Calculations on FeBaF4 [Cmc2_1] with r2SCAN meta-GGA yield a formation energy of -3.29 eV per atom. Calculations on Zr2HfO6 [Pnnm] with r2SCAN meta-GGA yield a formation energy of -3.71 eV per atom. Calculations on Y3PtAg2 [P4/mmm] with r2SCAN meta-GGA yield a formation energy of -0.65 eV per atom. Calculations on ZnBa2O3 [C2/c] with r2SCAN meta-GGA yield a formation energy of -2.46 eV per atom. Calculations on Y2Si3 [P-1] with GGA-PBEsol yield a formation energy of -0.76 eV per atom. Calculations on Ruddlesden-Popper Mn2NdSr2O7 with r2SCAN meta-GGA yield a formation energy of -2.87 eV per atom. Calculations on Zr3O3N2 [Cmcm] with r2SCAN meta-GGA yield a formation energy of -2.91 eV per atom. Calculations on Hg3TiO2F6 [R-3m] with HSE06+D3 yield a formation energy of -2.02 eV per atom. With r2SCAN meta-GGA, we obtain for Ti4Sr4O11 [Amm2] a formation energy of -3.32 eV per atom. Calculations on MoBi8Sb3S16Br4 [P-1] with r2SCAN+rVV10 yield a formation energy of -0.49 eV per atom. Calculations on Cd2Cu2Ba2S5 [C2/m] with r2SCAN meta-GGA yield a formation energy of -1.18 eV per atom. With r2SCANh, we obtain for LaSc15Mo8O48 [Fmm2] a formation energy of -3.04 eV per atom. Calculations on Bi2Y4O [I4/mmm] with r2SCAN meta-GGA yield a formation energy of -1.45 eV per atom. With r2SCAN+rVV10, we obtain for Bi2AgCa [P4/nmm] a formation energy of -0.44 eV per atom. Calculations on NbSc2B6 [P6/mmm] with r2SCAN meta-GGA yield a formation energy of -0.96 eV per atom. In the lab, ZrI4 (phase not stated) shows a formation enthalpy of -115.1 kcal/mol (single crystal, 298.15 K). With r2SCAN+rVV10, we obtain for ZrI4 [P2/c] a formation energy of -1.06 eV per atom.